{"compound": "YFe₈Al₄", "space_group": "I4/mmm, no. 139", "method": "r2SCAN", "resistivity–mean free path product along the worst axis [×10⁻¹⁶ Ω m²]": 16.7, "spin polarization of the current [%]": 55}
{"compound": "Mg₈Ni₂Rh", "space_group": "C2/m, no. 12", "method": "r2SCAN", "remark": "metallic, and in good metals electrons carry most of the heat", "B/G": 2.50, "longitudinal sound velocity [km/s]": 5.24, "transverse sound velocity [km/s]": 2.68, "Debye velocity [km/s]": 3.00, "Debye temperature T_D [K]": 347, "minimum phonon thermal conductivity [W/mK]": 0.89}
{"compound": "Nb₄Ni₂In₅", "space_group": "P2/m, no. 10", "method": "r2SCAN", "4d-projected local density of states at the Fermi level per eV per niobium atom": 0.79, "3d-projected local density of states at the Fermi level per eV per nickel atom": 0.44, "5s-projected local density of states at the Fermi level per eV per indium atom": 0.030, "5p-projected local density of states at the Fermi level per eV per indium atom": 0.15}
{"compound": "RbH₂PO₂", "space_group": "Pnma, no. 62", "method": "r2SCAN", "C44 [GPa]": 5.8, "C55 [GPa]": 4.4, "C66 [GPa]": 3.6}